formula, space group, functional, states at the Fermi level per eV per atom of its element (Y 4d), states at the Fermi level per eV per atom of its element (Pd 4d)
Pd3Mg2Y3, "P63/mcm, No. 193", r2SCAN, 1.16, 0.14